Crystal  Case  Method  Remark  FM slab spin moment difference, coated minus uncoated [μB per molecule]
pristine (0001) facet of Co  ordered monolayer of the amine C18H39N (R-NH2 → RNH2*, R = octadecyl), coverage 3.81 molecules nm⁻², 1 per surface cell  r²SCAN+rVV10 on rev-vdW-DF2 geometries  not checked against measurements; uncertain by about 0.2 μB  -0.1